Calculated properties

Formula  System  Theory  Remark  Lowest removal energy found among the sites, with any ligands supplied by the surface [eV]
4H-SiC(0001), with one H on each top Si atom, after adsorbing 12.2 H per nm²  removal of one surface atom as CH4(g), 0.98 nm² cell  rev-vdW-DF2//r²SCAN+rVV10  not checked against measurements; a rebuilt layer, which a real surface needn't reach; an upper bound; on the hexagonally stacked one of this polytype's two terraces  0.01
Al(111) slab, initially bare, with O surface coverage of 4.8 atoms per square nanometre  removal of one surface atom as Al(g), cell area 0.83 nm²  rev-vdW-DF2//r²SCAN+rVV10  not checked against measurements; an upper bound  4.21
wurtzite ZnO(0001) surface, pre-fluorinated with 5.6 bridging F per nm², onto which 3.7 HF per nm² have been adsorbed  removal of one surface atom as H2O(g), cell area 1.08 nm²  RPBE//r²SCAN+rVV10  not checked against measurements; a rebuilt layer, which a real surface needn't reach; an upper bound; the polar slab has an unscreened field  1.39
hydroxylated monoclinic HfO2(-111), with 2.3 terminal OH and 2.3 bridging OH per nm², after adsorbing 4.6 HF per nm²  removal of one surface atom as HfF4(g), 1.31 nm² cell  RPBE//r²SCAN+rVV10  not checked against measurements; a rebuilt layer, which a real surface needn't reach; an upper bound  4.88